| Formula | System | Functional | Remark | Nuclear quadrupole coupling constant C_Q of ¹⁷O [MHz] |
|---|---|---|---|---|
| amorphous InGaZnO4 of low density (4.75 g/cm³) | O atom (bonded to 2 In and 1 Ga; 2.73 Å from the defect) at an O vacancy holding two H (charge 0; as two H on metals; the missing O was bonded to 2 In and 1 Ga; nearest metals Ga at 1.7 Å, In at 2.0 Å, In at 2.4 Å, Ga at 3.3 Å and Zn at 3.8 Å) | LAK on r2SCAN geometries | such values missed their lab check; a learned potential made the glass | 4.92 |